H-covered Si(110), reaction SiCl2(g) + H* → SiHCl2* (insertion in a surface bond) at a surface Si atom, 1.25 nm² cell
functional: rev-vdW-DF2//r2SCAN+rVV10
remark: not checked against measurements
surface reaction barrier from the adsorbed reactant, E_act: 0.70 eV
transition-state energy relative to the separated reactants: 0.21 eV
reverse reaction barrier: 1.82 eV
effective energy barrier (largest climb from any state to any later state on the path): 0.70 eV